Formula	Symmetry	Case	Functional	Remark	Calculated band-gap energy [eV]	experimental value
NbWAl2Rh2	Imm2	-	r2SCAN+rVV10	-	0.00	-
krypton	Fm-3m	at 4 GPa	PBEsol0	-	9.48	Kr (solid, Fm-3m) at ambient pressure: band gap 11.61 eV
LaCoAlGa	Cmc2_1	-	DFT (PBEsol)	-	0.00	-
In3Ga2AlP6	Pm	at 3 GPa	GLLB-SC	-	2.29	-
fluorite-type silicon dioxide	-	-	HSE06+D3(BJ)	-	3.60	SiO2 (phase not stated): band gap 9.0 eV (300 K)
YIn2BiTe4	P2/m	-	hybrid DFT (HSE06)	doubtful: so small a gap may close between the k-points	0.06	-
I2Br	C2	uniaxial [100] strain of +1%	GW (G₀W₀@HSE06)	doubtful: the step to a band edge, which was taken from another method's bands, may not hold here	2.89	-
TiAu4	I4/m	uniaxial [110] strain of +1.5%	hybrid DFT (HSE06)	-	0.00	-